Calculated properties

Compound  System  Functional  Remark  Result
amorphous In-Ga-Zn oxide (In:Ga:Zn = 2:1:1)  Zn atom (bonded to 5 O; 3.20 Å from the defect) at interstitial H (charge -1; as H on metal; nearest metals Zn at 1.7 Å, Zn at 1.7 Å, In at 2.5 Å, Ga at 3.0 Å and Zn at 3.2 Å)  LAK on r2SCAN geometries  such values missed their lab check; a learned potential made the glass; usually not the lowest form at this charge  zinc-67 quadrupolar coupling C_Q -24.0 MHz
low-density a-InGaZnO₄ (ρ = 5.24 g/cm³)  Zn atom (bonded to 3 O; to 4 O without the defect; 2.60 Å from the defect) at an O vacancy (charge 0; the missing O was bonded to 1 In, 1 Ga and 1 Zn; nearest metals In at 1.4 Å, Ga at 1.4 Å, Zn at 2.6 Å, Zn at 3.4 Å and Zn at 3.5 Å)  LAK on r2SCAN geometries  such values missed their lab check; a learned potential made the glass  zinc-67 quadrupolar coupling C_Q 55.3 MHz
amorphous In-Zn oxide (In:Zn = 1:3)  Zn atom (bonded to 4 O; 2.47 Å from the defect) at interstitial H (charge +1; as a hydroxyl; nearest metals Zn at 2.3 Å, Zn at 2.3 Å, Zn at 2.5 Å, Zn at 2.5 Å and In at 2.6 Å)  r²SCAN  such values missed their lab check; a learned potential made the glass  zinc-67 quadrupolar coupling C_Q 15.5 MHz; quadrupolar asymmetry 0.81
a-In–Ga–Zn–O with cation ratio In:Ga:Zn = 1:3:6  Zn atom (with a share of the trapped electrons; neighbours O at 1.99, 2.00 and 2.07 Å; nearest metal Zn at 2.50 Å; 1.88 Å from the defect) at an O vacancy (charge 0; the missing O was bonded to 1 Ga and 3 Zn; nearest metals Zn at 1.5 Å, Zn at 1.6 Å, Zn at 1.9 Å, Ga at 2.6 Å and Zn at 3.1 Å)  HSE06 on r2SCAN geometries  such values missed their lab check; a learned potential made the glass; includes a lasting rearrangement of the glass  zinc-67 quadrupolar coupling C_Q -16.8 MHz; quadrupolar asymmetry 0.74
amorphous InZnO_x (In/Zn = 1/1)  Zn atom (bonded to 4 O at 1.91 to 2.10 Å), defect-free, quenched sample 2  LAK on r2SCAN geometries  such values missed their lab check; a learned potential made the glass  zinc-67 quadrupolar coupling C_Q -21.8 MHz
amorphous In-Ga-Zn oxide (In:Ga:Zn = 1:1:2)  Zn atom (neighbours O at 1.90, 1.96, 1.99 and 2.13 Å; nearest metal Ga at 2.72 Å; 2.5 Å from the defect) at interstitial H (charge +1; as a hydroxyl; nearest metals In at 2.5 Å, Zn at 2.5 Å, In at 2.7 Å, In at 2.7 Å and Zn at 2.7 Å)  LAK on r2SCAN geometries  such values missed their lab check; a learned potential made the glass  zinc-67 quadrupolar coupling C_Q -21.1 MHz; quadrupolar asymmetry 0.32
a-In–Ga–Zn–O with cation ratio In:Ga:Zn = 1:3:2  Zn atom (bonded to 4 O; 2.54 Å from the defect) at interstitial H (charge -1; as a hydroxyl; nearest metals Zn at 2.5 Å, In at 2.7 Å, Ga at 2.8 Å, In at 2.8 Å and In at 3.0 Å)  HSE06 on r2SCAN geometries  such values missed their lab check; a learned potential made the glass; metals trap two of the electrons, and in HSE06 such forms are almost never as stable as charge +1; includes a lasting rearrangement of the glass  zinc-67 quadrupolar coupling C_Q -21.1 MHz
amorphous In-Ga-Zn oxide (In:Ga:Zn = 5:1:6)  Zn atom (bonded to 4 O; 3.21 Å from the defect) at interstitial H (charge +1; as a hydroxyl; nearest metals Zn at 2.2 Å, Zn at 2.3 Å, Zn at 2.4 Å, In at 2.8 Å and In at 2.9 Å)  r²SCAN  such values missed their lab check; a learned potential made the glass; the sign means little, as η is near 1  zinc-67 quadrupolar coupling C_Q -22.5 MHz; quadrupolar asymmetry 0.90
amorphous GaZnO_x (Ga/Zn = 1/5)  Zn atom (bonded to 5 O; to 4 O without the defect; 3.55 Å from the defect) at an O vacancy (charge +2; the missing O was bonded to 1 Ga and 3 Zn; nearest metals Zn at 2.3 Å, Zn at 2.4 Å, Ga at 2.7 Å, Zn at 2.7 Å and Zn at 3.2 Å)  LAK on r2SCAN geometries  such values missed their lab check; a learned potential made the glass; the sign means little, as η is near 1  zinc-67 quadrupolar coupling C_Q 17.0 MHz
a-In–Ga–Zn–O with cation ratio In:Ga:Zn = 2:1:2  Zn atom (bonded to 4 O; 3.95 Å from the defect) at interstitial H (charge -1; as H on metal; nearest metals In at 1.9 Å, In at 2.0 Å, Zn at 3.1 Å, Zn at 3.3 Å and Zn at 3.5 Å)  r²SCAN  such values missed their lab check; a learned potential made the glass; usually not the lowest form at this charge; includes a lasting rearrangement of the glass; the sign means little, as η is near 1  zinc-67 quadrupolar coupling C_Q 16.9 MHz; quadrupolar asymmetry 0.96
amorphous Ga-Zn oxide (Ga:Zn = 1:2)  Zn atom (bonded to 4 O; 3.47 Å from the defect) at an O vacancy holding one H (charge -1; as H on metal; the missing O was bonded to 2 Ga and 1 Zn; nearest metals Zn at 1.6 Å, Ga at 1.8 Å, Zn at 3.0 Å, Ga at 3.2 Å and Zn at 3.3 Å)  r²SCAN  such values missed their lab check; a learned potential made the glass; metals trap two of the electrons, and in HSE06 such forms are almost never as stable as charge +1  zinc-67 quadrupolar coupling C_Q 14.0 MHz; quadrupolar asymmetry 0.82
a-In–Ga–Zn–O with cation ratio In:Ga:Zn = 5:1:3  Zn atom (bonded to 5 O at 1.96 to 2.35 Å), defect-free, quenched sample 2  r2SCAN with semicore states  such values missed their lab check; a learned potential made the glass  zinc-67 quadrupolar coupling C_Q -13.8 MHz
amorphous InZnO_x (In/Zn = 1/2)  Zn atom (bonded to 4 O; 3.35 Å from the defect) at an O vacancy (charge +2; the missing O was bonded to 2 In and 2 Zn; nearest metals In at 2.2 Å, Zn at 2.3 Å, Zn at 2.4 Å, In at 2.6 Å and Zn at 3.4 Å)  LAK on r2SCAN geometries  such values missed their lab check; a learned potential made the glass; includes a lasting rearrangement of the glass  zinc-67 quadrupolar coupling C_Q 24.1 MHz